Relaxed structures from a DFT study of the reaction O-H* + O-SiH2(NEt2)* → (O)2SiH2* + HNEt2 (later ligand exchange; following O-H* + SiH2(NEt2)2 → O-SiH2(NEt2)* + HNEt2; the grafted Si is bonded to one O of the surface) on hydroxylated monoclinic HfO2(-111), with 2.3 terminal OH and 2.3 bridging OH per nm²

They can include metastable forms, forms that only their symmetry keeps from distorting, and reference structures, such as a clean host or a free molecule. Many lattices were held, and may come from another functional. Learned potentials proposed many of the starting structures, and made any amorphous part.

A slab (4 C, 23 H, 36 Hf, 1 N, 78 O and 1 Si atoms), relaxed in r2SCAN+rVV10 with the first 45 atoms held:
143
Lattice="11.8704 0 0 -4.9449 11.0328 0 0 0 27.5" pbc="T T F"
H 5.751 0.775 6.004
H 0.148 4.439 6
H 6.411 8.122 6.001
O 6.536 0.742 6.556
O 0.933 4.409 6.553
O 7.196 8.091 6.554
H 7.313 2.317 6.789
H 1.708 5.995 6.787
H -3.897 9.674 6.787
O 7.827 3.063 7.194
O 2.221 6.74 7.193
O -3.384 10.418 7.194
O 10.59 0.437 7.717
O 4.985 4.115 7.717
O -0.62 7.793 7.717
O 4.18 0.523 7.891
O -1.425 4.201 7.891
O 4.84 7.878 7.891
O 1.743 1.992 8.309
Hf 9.5 2.307 8.263
O 8.008 5.67 8.308
Hf 3.895 5.984 8.263
O 2.403 9.348 8.307
Hf -1.71 9.662 8.263
Hf 6.26 0.164 8.485
O 8.253 0.694 8.528
Hf 3.756 2.563 8.468
Hf 0.655 3.841 8.484
O 2.648 4.372 8.528
Hf -1.849 6.241 8.467
Hf 6.92 7.519 8.484
O -2.957 8.05 8.527
Hf 4.416 9.918 8.467
Hf 0.508 0.409 8.787
Hf 6.774 4.087 8.787
Hf 1.168 7.764 8.787
O 5.817 2.115 9.188
O 0.213 5.793 9.187
O 6.478 9.47 9.187
O -0.555 2.245 9.378
O 5.71 5.923 9.378
O 0.105 9.6 9.378
O 8.502 3.201 9.728
O 2.897 6.879 9.728
O -2.708 10.556 9.728
O 3.701 2.769 10.433
O -1.906 6.445 10.435
O 4.363 10.121 10.436
O 6.612 0.152 10.788
O 1.005 3.831 10.779
O 7.276 7.509 10.789
O 0.208 0.296 10.94
O 6.47 3.973 10.935
O 0.864 7.657 10.944
Hf 5.494 1.978 11.29
Hf -0.113 5.656 11.291
Hf 6.151 9.334 11.29
Hf -0.27 2.28 11.538
Hf 5.997 5.956 11.541
O 4.219 0.416 11.598
O -1.382 4.087 11.61
O 4.887 7.769 11.613
Hf 0.386 9.642 11.58
O 9.624 1.677 11.676
O 4.02 5.365 11.674
Hf 2.903 7.176 11.749
O -1.59 9.039 11.694
Hf 8.511 3.488 11.75
Hf -2.689 10.859 11.751
Hf 8.357 0.115 11.985
Hf 2.755 3.802 11.974
Hf -2.845 7.461 11.988
O 1.766 1.808 12.338
O 8.028 5.463 12.345
O 2.432 9.156 12.346
O 7.232 1.948 12.511
O 1.63 5.632 12.498
O -3.97 9.308 12.516
O 4.553 3.008 12.834
O -1.068 6.66 12.843
O 5.213 10.348 12.846
O -0.283 2.532 13.571
O 5.985 6.215 13.575
O 0.393 9.94 13.6
O 8.799 3.515 13.913
O 3.195 7.204 13.91
O -2.409 10.93 13.935
O 2.426 3.674 14.064
O -3.213 7.304 14.081
O 3.099 11.021 14.079
Hf 1.471 1.705 14.486
Hf 7.738 5.351 14.495
Hf 2.11 9.049 14.488
O -0.005 5.056 14.74
Hf -3.612 9.297 14.723
O 5.588 1.403 14.791
Hf 7.581 1.924 14.8
Hf 4.499 3.227 14.794
Hf 1.982 5.611 14.793
Hf -1.114 6.868 14.811
O 6.271 8.753 14.795
Hf 5.152 10.568 14.808
O 0.242 0.098 14.991
Hf -1.265 3.462 15.037
O 6.511 3.774 15.006
Hf 4.995 7.151 15.027
O 0.901 7.445 15.007
O -1.526 8.901 15.162
Hf -0.632 10.845 15.169
O 9.661 1.569 15.416
O 4.056 5.262 15.408
O 3.264 1.723 15.546
O -2.35 5.313 15.568
O 3.923 9.017 15.556
O 0.418 2.712 16.099
O 6.68 6.383 16.104
O 1.145 10.079 16.068
H 0.936 3.475 16.483
H 7.212 7.097 16.509
H 1.666 10.829 16.472
O 7.328 1.321 16.745
O 1.709 4.997 16.723
O -3.623 8.77 16.724
H 1.656 0.388 17.033
H 8.152 1.278 17.24
H 2.518 4.952 17.24
H -1.294 7.645 17.262
Si -2.263 8.739 17.601
N -1.517 10.38 17.572
C 2.353 0.362 17.873
H 2.843 1.338 17.893
H 0.815 8.873 18
H 5.204 0.342 18.154
C -0.398 10.592 18.553
C 0.412 9.352 18.892
H -2.611 8.436 19.014
C 1.529 0.155 19.137
H -4.082 10.327 19.052
H 0.907 1.043 19.28
H -0.179 8.625 19.457
H 1.255 9.647 19.524
H -0.825 10.99 19.48
H 2.138 0.026 20.035

A slab (4 C, 23 H, 36 Hf, 1 N, 78 O and 1 Si atoms), relaxed in r2SCAN+rVV10 with the first 45 atoms held:
143
Lattice="11.8704 0 0 -4.9449 11.0328 0 0 0 27.5" pbc="T T F"
H 5.751 0.775 6.004
H 0.148 4.439 6
H 6.411 8.122 6.001
O 6.536 0.742 6.556
O 0.933 4.409 6.553
O 7.196 8.091 6.554
H 7.313 2.317 6.789
H 1.708 5.995 6.787
H -3.897 9.674 6.787
O 7.827 3.063 7.194
O 2.221 6.74 7.193
O -3.384 10.418 7.194
O 10.59 0.437 7.717
O 4.985 4.115 7.717
O -0.62 7.793 7.717
O 4.18 0.523 7.891
O -1.425 4.201 7.891
O 4.84 7.878 7.891
O 1.743 1.992 8.309
Hf 9.5 2.307 8.263
O 8.008 5.67 8.308
Hf 3.895 5.984 8.263
O 2.403 9.348 8.307
Hf -1.71 9.662 8.263
Hf 6.26 0.164 8.485
O 8.253 0.694 8.528
Hf 3.756 2.563 8.468
Hf 0.655 3.841 8.484
O 2.648 4.372 8.528
Hf -1.849 6.241 8.467
Hf 6.92 7.519 8.484
O -2.957 8.05 8.527
Hf 4.416 9.918 8.467
Hf 0.508 0.409 8.787
Hf 6.774 4.087 8.787
Hf 1.168 7.764 8.787
O 5.817 2.115 9.188
O 0.213 5.793 9.187
O 6.478 9.47 9.187
O -0.555 2.245 9.378
O 5.71 5.923 9.378
O 0.105 9.6 9.378
O 8.502 3.201 9.728
O 2.897 6.879 9.728
O -2.708 10.556 9.728
O 3.701 2.766 10.431
O -1.907 6.453 10.438
O 4.363 10.124 10.435
O 6.609 0.148 10.784
O 1.006 3.828 10.78
O 7.281 7.507 10.793
O 0.208 0.294 10.941
O 6.475 3.981 10.937
O 0.864 7.659 10.943
Hf 5.493 1.979 11.289
Hf -0.118 5.659 11.296
Hf 6.152 9.332 11.288
Hf -0.267 2.278 11.536
Hf 5.999 5.963 11.541
O 4.22 0.417 11.616
O -1.383 4.084 11.6
O 4.886 7.77 11.602
Hf 0.39 9.638 11.573
O 9.626 1.674 11.677
Hf 8.512 3.488 11.749
O 4.023 5.37 11.676
Hf 2.902 7.18 11.75
O -1.588 9.038 11.699
Hf -2.692 10.851 11.752
Hf 8.355 0.114 11.982
Hf 2.756 3.806 11.967
Hf -2.835 7.462 12.009
O 1.776 1.798 12.346
O 8.032 5.473 12.361
O 2.43 9.156 12.354
O 7.231 1.945 12.496
O 1.631 5.637 12.496
O -3.976 9.303 12.514
O 4.557 3.024 12.826
O -1.07 6.645 12.855
O 5.2 10.334 12.852
O -0.275 2.538 13.562
O 5.995 6.255 13.579
O 0.386 9.918 13.592
O 8.8 3.496 13.894
O 3.204 7.206 13.91
O -2.405 10.895 13.952
O 2.433 3.686 14.051
O -3.161 7.338 14.13
O 3.088 11.03 14.082
Hf 1.471 1.706 14.496
Hf 7.743 5.357 14.494
Hf 2.091 9.047 14.504
O 0.008 5.032 14.744
O 5.601 1.451 14.75
Hf 7.592 1.942 14.795
Hf 4.499 3.265 14.784
Hf 1.997 5.608 14.792
O 6.262 8.774 14.834
Hf -3.674 9.327 14.755
Hf 5.122 10.581 14.811
O 0.213 0.121 14.949
Hf -1.093 6.782 14.861
Hf -1.266 3.43 15.039
O 6.515 3.8 14.99
Hf 4.989 7.157 15.039
O 0.916 7.42 15.014
Hf -0.603 10.944 15.099
O -1.39 8.888 15.293
O 9.659 1.565 15.417
O 4.066 5.28 15.414
O 3.267 1.765 15.53
O 9.517 5.233 15.549
O 3.91 9.018 15.558
O 0.424 2.7 16.09
O 6.696 6.391 16.104
O 1.115 10.103 16.071
H 0.943 3.458 16.486
H 1.632 10.828 16.511
H 7.238 7.06 16.56
O 7.312 1.376 16.733
O 1.713 4.965 16.707
O -3.458 8.921 16.718
H -1.558 10.521 16.82
H -1.539 7.29 16.924
Si -1.829 8.851 16.972
H 8.099 1.352 17.285
H 2.49 4.939 17.273
H 1.087 7.528 17.684
N -1.161 8.964 18.539
H 5.413 0.199 18.611
C 1.027 7.754 18.752
H -2.017 10.839 18.831
H 1.576 8.682 18.926
H -0.937 6.923 18.979
C -0.43 7.873 19.185
H 1.522 6.943 19.297
C -1.295 10.185 19.33
C 0 10.955 19.56
H 4.741 0.839 20.121
H 0.72 10.368 20.136
H -0.492 8.026 20.269
H -1.744 9.922 20.299

A slab (4 C, 23 H, 36 Hf, 1 N, 78 O and 1 Si atoms), relaxed in r2SCAN+rVV10 with the first 45 atoms held:
143
Lattice="11.8704 0 0 -4.9449 11.0328 0 0 0 27.5" pbc="T T F"
H 5.751 0.775 6.004
H 0.148 4.439 6
H 6.411 8.122 6.001
O 6.536 0.742 6.556
O 0.933 4.409 6.553
O 7.196 8.091 6.554
H 7.313 2.317 6.789
H 1.708 5.995 6.787
H -3.897 9.674 6.787
O 7.827 3.063 7.194
O 2.221 6.74 7.193
O -3.384 10.418 7.194
O 10.59 0.437 7.717
O 4.985 4.115 7.717
O -0.62 7.793 7.717
O 4.18 0.523 7.891
O -1.425 4.201 7.891
O 4.84 7.878 7.891
O 1.743 1.992 8.309
Hf 9.5 2.307 8.263
O 8.008 5.67 8.308
Hf 3.895 5.984 8.263
O 2.403 9.348 8.307
Hf -1.71 9.662 8.263
Hf 6.26 0.164 8.485
O 8.253 0.694 8.528
Hf 3.756 2.563 8.468
Hf 0.655 3.841 8.484
O 2.648 4.372 8.528
Hf -1.849 6.241 8.467
Hf 6.92 7.519 8.484
O -2.957 8.05 8.527
Hf 4.416 9.918 8.467
Hf 0.508 0.409 8.787
Hf 6.774 4.087 8.787
Hf 1.168 7.764 8.787
O 5.817 2.116 9.188
O 0.213 5.793 9.187
O 6.478 9.47 9.187
O -0.556 2.245 9.378
O 5.71 5.923 9.378
O 0.104 9.6 9.378
O 8.502 3.201 9.728
O 2.897 6.879 9.728
O -2.708 10.556 9.728
O 3.702 2.768 10.433
O -1.905 6.445 10.433
O 4.362 10.121 10.436
O 6.611 0.151 10.789
O 1.006 3.83 10.778
O 7.274 7.51 10.788
O 0.207 0.296 10.939
O 6.47 3.973 10.935
O 0.864 7.659 10.945
Hf 5.495 1.978 11.29
Hf -0.111 5.656 11.29
Hf 6.15 9.335 11.289
Hf -0.27 2.279 11.536
Hf 5.996 5.956 11.541
O 4.22 0.416 11.598
O -1.382 4.087 11.606
O 4.886 7.769 11.613
Hf 0.386 9.643 11.588
O 9.623 1.678 11.676
Hf 8.511 3.489 11.75
O 4.021 5.364 11.675
O -1.589 9.04 11.698
Hf 2.902 7.178 11.75
Hf -2.688 10.859 11.751
Hf 8.356 0.115 11.986
Hf 2.756 3.801 11.975
Hf -2.847 7.462 11.983
O 1.767 1.806 12.338
O 8.029 5.465 12.342
O 2.427 9.156 12.352
O 7.231 1.947 12.511
O 1.631 5.633 12.496
O -3.969 9.31 12.513
O 4.554 3.003 12.838
O -1.067 6.663 12.838
O 5.212 10.351 12.843
O -0.278 2.539 13.567
O 5.985 6.213 13.574
O 0.393 9.949 13.612
O 8.8 3.52 13.912
O 3.195 7.207 13.913
O -2.407 10.927 13.937
O 2.426 3.676 14.061
O -3.21 7.306 14.073
O 3.096 11.02 14.081
Hf 1.468 1.704 14.487
Hf 7.738 5.354 14.495
Hf 2.106 9.051 14.499
O -0.004 5.059 14.733
Hf -3.613 9.294 14.719
O 5.591 1.404 14.825
Hf 7.587 1.925 14.798
Hf 4.499 3.232 14.796
Hf 1.982 5.612 14.791
Hf -1.114 6.871 14.802
O 6.268 8.751 14.78
Hf 5.152 10.567 14.805
O 0.244 0.094 14.991
Hf -1.263 3.466 15.032
O 6.512 3.775 15.005
Hf 4.996 7.153 15.027
O 0.899 7.444 14.998
O -1.529 8.901 15.181
Hf -0.64 10.853 15.182
O 9.678 1.569 15.396
O 4.056 5.261 15.408
O 3.256 1.729 15.543
O -2.348 5.321 15.566
O 3.924 9.019 15.559
O 0.417 2.715 16.096
O 6.68 6.385 16.1
O 1.127 10.062 16.103
H 0.936 3.477 16.481
H 7.214 7.101 16.503
H 1.66 10.803 16.498
O 7.392 1.317 16.734
O 1.704 4.996 16.718
O -3.646 8.737 16.712
H 1.478 0.296 17.151
H 8.229 1.274 17.206
H 2.508 4.962 17.245
H -1.25 7.763 17.359
Si -2.309 8.79 17.62
N -1.598 10.445 17.58
H 2.684 1.405 17.744
C 2.266 0.412 17.901
H 5.337 1.316 17.866
H 0.285 9.832 18.258
C -0.504 10.506 18.6
C 5.002 0.868 18.805
H -2.685 8.53 19.034
C 1.628 0.33 19.282
H 4.282 1.537 19.281
H 0.921 1.159 19.371
H -3.87 10.435 19.437
H 5.881 0.812 19.452
H -0.872 10.117 19.56
H 2.356 0.431 20.09

A slab (4 C, 23 H, 36 Hf, 1 N, 78 O and 1 Si atoms), relaxed in r2SCAN+rVV10 with the first 45 atoms held:
143
Lattice="11.8704 0 0 -4.9449 11.0328 0 0 0 27.5" pbc="T T F"
H 5.751 0.775 6.004
H 0.148 4.439 6
H 6.411 8.122 6.001
O 6.536 0.742 6.556
O 0.933 4.409 6.553
O 7.196 8.091 6.554
H 7.313 2.317 6.789
H 1.708 5.995 6.787
H -3.897 9.674 6.787
O 7.827 3.063 7.194
O 2.221 6.74 7.193
O -3.384 10.418 7.194
O 10.59 0.437 7.717
O 4.985 4.115 7.717
O -0.62 7.793 7.717
O 4.18 0.523 7.891
O -1.425 4.201 7.891
O 4.84 7.878 7.891
O 1.743 1.992 8.309
Hf 9.5 2.307 8.263
O 8.008 5.67 8.308
Hf 3.895 5.984 8.263
O 2.403 9.348 8.307
Hf -1.71 9.662 8.263
Hf 6.26 0.164 8.485
O 8.253 0.694 8.528
Hf 3.756 2.563 8.468
Hf 0.655 3.841 8.484
O 2.648 4.372 8.528
Hf -1.849 6.241 8.467
Hf 6.92 7.519 8.484
O -2.957 8.05 8.527
Hf 4.416 9.918 8.467
Hf 0.508 0.409 8.787
Hf 6.774 4.087 8.787
Hf 1.168 7.764 8.787
O 5.817 2.115 9.188
O 0.213 5.793 9.187
O 6.478 9.47 9.187
O -0.555 2.245 9.378
O 5.71 5.923 9.378
O 0.105 9.6 9.378
O 8.502 3.201 9.728
O 2.897 6.879 9.728
O -2.708 10.556 9.728
O 3.714 2.787 10.439
O -1.896 6.471 10.429
O 4.36 10.132 10.439
O 6.628 0.168 10.797
O 1.011 3.827 10.793
O 7.278 7.526 10.778
O 0.204 0.302 10.948
O 6.465 3.967 10.947
O 0.866 7.66 10.938
Hf 5.495 1.982 11.293
Hf -0.114 5.658 11.293
Hf 6.156 9.334 11.282
O 4.214 0.419 11.548
Hf 5.996 5.968 11.529
Hf 0.393 9.65 11.542
Hf -0.285 2.292 11.586
O -1.389 4.091 11.552
O 4.876 7.764 11.577
O 9.611 1.672 11.691
Hf 8.517 3.504 11.736
O 4.028 5.344 11.713
O -1.571 9.057 11.722
Hf 2.903 7.161 11.755
Hf -2.702 10.872 11.756
Hf 8.359 0.105 12.015
Hf 2.744 3.787 11.994
Hf -2.836 7.485 11.98
O 8.03 5.498 12.303
O 1.75 1.814 12.356
O 2.422 9.137 12.351
O 1.62 5.628 12.508
O -3.971 9.318 12.524
O 7.235 1.952 12.571
O -1.064 6.656 12.841
O 5.195 10.301 12.848
O 4.527 2.903 12.88
O 6.002 6.288 13.548
O -0.296 2.585 13.615
O 0.465 10.096 13.556
O 8.864 3.575 13.825
O 3.195 7.195 13.918
O -2.397 10.938 13.912
O 2.424 3.689 14.085
O -3.175 7.354 14.068
O 3.055 10.992 14.121
Hf 7.757 5.39 14.435
Hf 1.425 1.725 14.506
Hf 2.149 9.047 14.491
Hf 7.694 2.021 14.748
Hf 4.513 3.249 14.823
O 6.504 3.825 14.804
O -0.039 5.065 14.842
Hf 1.949 5.6 14.816
Hf -1.113 6.888 14.825
Hf -3.571 9.305 14.776
Hf 5.176 10.507 14.803
O 6.315 8.717 14.852
O 0.278 0.071 15.032
Hf 5.006 7.132 15.037
O 0.904 7.461 14.985
Hf -0.579 10.899 15.041
O 9.721 1.433 15.171
O 5.745 1.464 15.16
Hf -1.382 3.463 15.189
O -1.482 8.985 15.24
O 4.072 5.246 15.42
O 3.272 1.718 15.512
O -2.379 5.385 15.528
O 3.925 8.971 15.571
O 0.392 2.702 16.141
O 6.686 6.328 16.099
O 1.015 9.943 16.125
O 8.606 3.047 16.438
H 0.905 3.453 16.535
H 7.213 7.059 16.486
H 0.652 9.25 16.696
H 8.172 3.808 16.844
O 1.74 5.045 16.767
O -3.579 8.628 16.754
H -2.279 10.824 17.012
H -1.445 7.143 17.053
H 2.571 4.989 17.25
H 4.268 0.304 17.634
Si -2.356 8.166 17.703
C -1.626 10.824 17.897
N -1.347 9.451 18.251
H 0.86 7.801 18.404
H 2.405 1.63 18.563
H -2.887 7.4 18.865
C 2.604 0.628 18.952
H 1.65 0.163 19.216
C 0.302 7.94 19.336
H 0.318 10.089 19.317
H -0.389 7.098 19.432
C -0.422 9.278 19.371
H 3.207 0.722 19.858
H 1.01 7.876 20.166
H -0.935 9.387 20.34

A slab (4 C, 23 H, 36 Hf, 1 N, 78 O and 1 Si atoms), relaxed in r2SCAN+rVV10 with the first 45 atoms held:
143
Lattice="11.8704 0 0 -4.9449 11.0328 0 0 0 27.5" pbc="T T F"
H 5.751 0.775 6.004
H 0.148 4.439 6
H 6.411 8.122 6.001
O 6.536 0.742 6.556
O 0.933 4.409 6.553
O 7.196 8.091 6.554
H 7.313 2.317 6.789
H 1.708 5.995 6.787
H -3.897 9.674 6.787
O 7.827 3.063 7.194
O 2.221 6.74 7.193
O -3.384 10.418 7.194
O 10.59 0.437 7.717
O 4.985 4.115 7.717
O -0.62 7.793 7.717
O 4.18 0.523 7.891
O -1.425 4.201 7.891
O 4.84 7.878 7.891
O 1.743 1.992 8.309
Hf 9.5 2.307 8.263
O 8.008 5.67 8.308
Hf 3.895 5.984 8.263
O 2.403 9.348 8.307
Hf -1.71 9.662 8.263
Hf 6.26 0.164 8.485
O 8.253 0.694 8.528
Hf 3.756 2.563 8.468
Hf 0.655 3.841 8.484
O 2.648 4.372 8.528
Hf -1.849 6.241 8.467
Hf 6.92 7.519 8.484
O -2.957 8.05 8.527
Hf 4.416 9.918 8.467
Hf 0.508 0.409 8.787
Hf 6.774 4.087 8.787
Hf 1.168 7.764 8.787
O 5.817 2.115 9.188
O 0.213 5.793 9.187
O 6.478 9.47 9.187
O -0.555 2.245 9.378
O 5.71 5.923 9.378
O 0.105 9.6 9.378
O 8.502 3.201 9.728
O 2.897 6.879 9.728
O -2.708 10.556 9.728
O 3.714 2.788 10.439
O -1.901 6.462 10.428
O 4.357 10.13 10.435
O 6.622 0.169 10.791
O 1.014 3.818 10.794
O 7.277 7.523 10.778
O 0.863 7.653 10.935
O 0.205 0.3 10.95
O 6.471 3.976 10.95
Hf 5.494 1.982 11.291
Hf -0.108 5.648 11.281
Hf 6.155 9.334 11.28
Hf 5.991 5.973 11.532
Hf 0.399 9.639 11.531
O 4.219 0.417 11.56
Hf -0.287 2.282 11.589
O -1.386 4.085 11.556
O 4.871 7.768 11.577
O 9.605 1.674 11.692
Hf 8.519 3.507 11.735
O 4.028 5.35 11.724
O -1.575 9.046 11.7
Hf 2.896 7.184 11.773
Hf -2.696 10.861 11.763
Hf 8.349 0.097 12.008
Hf 2.749 3.788 11.99
Hf -2.833 7.485 11.983
O 8.036 5.512 12.328
O 1.761 1.802 12.367
O 2.4 9.153 12.36
O 1.621 5.625 12.51
O -3.981 9.309 12.52
O 7.228 1.957 12.563
O -1.057 6.642 12.82
O 5.184 10.305 12.84
O 4.528 2.909 12.879
O -0.296 2.558 13.617
O 6.012 6.314 13.553
O 0.376 10.007 13.555
O 8.862 3.569 13.823
O 3.191 7.185 13.932
O -2.384 10.888 13.922
O 2.43 3.681 14.088
O -3.081 7.406 14.11
O 3.04 11.011 14.109
Hf 7.751 5.408 14.447
Hf 1.44 1.707 14.508
Hf 2.065 9.105 14.599
Hf 7.692 2.035 14.734
Hf 4.505 3.265 14.821
O 6.503 3.858 14.796
O -0.036 5.023 14.796
Hf 1.976 5.602 14.793
Hf -1.067 6.773 14.805
O 6.289 8.735 14.819
Hf -3.629 9.344 14.79
Hf 5.138 10.507 14.793
O 0.246 0.092 15.026
Hf 4.99 7.149 15.037
O 0.874 7.428 14.978
O 5.736 1.532 15.139
Hf -0.491 10.933 15.064
O 9.707 1.431 15.182
Hf -1.387 3.419 15.19
O 4.067 5.254 15.432
O 3.271 1.713 15.545
O -2.37 5.34 15.53
O 3.916 8.981 15.588
O -1.591 9.15 15.683
O 0.398 2.695 16.14
O 6.692 6.359 16.097
O 1.01 10.01 16.05
O 8.583 3.031 16.445
H 0.908 3.456 16.519
H 7.213 7.085 16.512
O 1.716 5.046 16.745
H 8.155 3.801 16.838
O -3.657 8.658 16.752
H -1.345 7.128 16.891
H 2.535 5 17.247
Si -2.109 8.399 17.255
H 3.42 0.272 17.418
H 0.045 9.56 17.368
N -0.72 9.467 18.091
H 1.545 7.997 18.166
C -1.197 10.853 18.365
H 0.234 6.855 18.472
H -2.467 7.877 18.627
H 4.607 0.406 18.711
C 0.797 7.684 18.902
H -3.221 10.371 18.982
C -0.095 8.847 19.291
C -2.353 10.926 19.345
H 2.296 0.937 19.464
H 1.32 7.312 19.786
H 0.489 9.628 19.793
H -0.891 8.524 19.965
H -2.077 10.536 20.327

A slab (12 H, 36 Hf, 78 O and 1 Si atoms), relaxed in r2SCAN+rVV10 with the first 45 atoms held:
127
Lattice="11.8704 0 0 -4.9449 11.0328 0 0 0 27.5" pbc="T T F"
H 5.751 0.775 6.004
H 0.148 4.439 6
H 6.411 8.122 6.001
O 6.536 0.742 6.556
O 0.933 4.409 6.553
O 7.196 8.091 6.554
H 7.313 2.317 6.789
H 1.708 5.995 6.787
H -3.897 9.674 6.787
O 7.827 3.063 7.194
O 2.221 6.74 7.193
O -3.384 10.418 7.194
O 10.59 0.437 7.717
O 4.985 4.115 7.717
O -0.62 7.793 7.717
O 4.18 0.523 7.891
O -1.425 4.201 7.891
O 4.84 7.878 7.891
O 1.743 1.992 8.309
Hf 9.5 2.307 8.263
O 8.008 5.67 8.308
Hf 3.895 5.984 8.263
O 2.403 9.348 8.307
Hf -1.71 9.662 8.263
Hf 6.26 0.164 8.485
O 8.253 0.694 8.528
Hf 3.756 2.563 8.468
Hf 0.655 3.841 8.484
O 2.648 4.372 8.528
Hf -1.849 6.241 8.467
Hf 6.92 7.519 8.484
O -2.957 8.05 8.527
Hf 4.416 9.918 8.467
Hf 0.508 0.409 8.787
Hf 6.774 4.087 8.787
Hf 1.168 7.764 8.787
O 5.817 2.115 9.188
O 0.213 5.793 9.187
O 6.478 9.47 9.187
O -0.555 2.245 9.378
O 5.71 5.923 9.378
O 0.105 9.6 9.378
O 8.502 3.201 9.728
O 2.897 6.879 9.728
O -2.708 10.556 9.728
O 3.7 2.768 10.434
O -1.906 6.446 10.435
O 4.36 10.123 10.437
O 6.613 0.149 10.782
O 1.005 3.828 10.782
O 7.271 7.51 10.788
O 0.207 0.296 10.94
O 6.471 3.977 10.937
O 0.866 7.653 10.936
Hf 5.493 1.978 11.291
Hf -0.117 5.656 11.294
Hf 6.15 9.335 11.297
Hf -0.269 2.279 11.544
Hf 0.392 9.634 11.539
O 4.223 0.414 11.609
O -1.382 4.09 11.616
Hf 5.996 5.958 11.55
O 4.885 7.767 11.619
O 9.624 1.683 11.678
Hf 8.509 3.493 11.75
O 4.02 5.359 11.678
Hf 2.906 7.168 11.748
O -1.586 9.041 11.679
Hf -2.7 10.852 11.753
Hf 8.357 0.12 11.991
Hf 2.751 3.793 11.982
Hf -2.849 7.475 11.987
O 1.769 1.798 12.349
O 8.031 5.475 12.346
O 2.431 9.146 12.349
O 7.235 1.952 12.503
O 1.631 5.627 12.5
O -3.973 9.306 12.518
O 4.547 3.005 12.837
O -1.059 6.685 12.842
O 5.205 10.364 12.844
O -0.268 2.541 13.573
O 5.983 6.208 13.588
O 0.396 9.914 13.565
O 8.796 3.536 13.918
O 3.2 7.194 13.917
O -2.414 10.896 13.919
O 2.428 3.658 14.08
O -3.184 7.327 14.081
O 3.068 11.012 14.088
Hf 1.463 1.682 14.511
Hf 7.743 5.354 14.493
Hf 2.126 9.035 14.493
O -0.014 5.066 14.726
O 6.247 8.732 14.737
O 5.592 1.401 14.758
Hf 7.603 1.934 14.811
Hf 4.49 3.214 14.797
Hf 1.974 5.601 14.798
Hf -1.117 6.89 14.809
Hf -3.614 9.277 14.802
Hf 5.147 10.565 14.808
O 0.248 0.077 15.014
Hf -1.261 3.465 15.038
O 6.501 3.772 14.995
Hf 4.977 7.145 15.044
O 0.901 7.447 14.989
Hf -0.607 10.828 15.022
O 9.679 1.551 15.326
O -1.526 8.928 15.331
O 4.05 5.249 15.419
O 3.905 9.02 15.546
O 3.261 1.668 15.571
O -2.34 5.334 15.57
O 0.413 2.713 16.093
O 6.734 6.369 16.086
O 1.081 10.068 16.096
H 0.927 3.466 16.499
H 1.635 10.763 16.511
O 1.68 5.005 16.722
O -3.818 8.659 16.725
O 7.437 1.523 16.777
Si 7.068 7.507 17.243
H 6.694 1.82 17.308
H 2.462 4.975 17.282
H 5.665 8.03 17.469
H 7.555 6.857 18.476
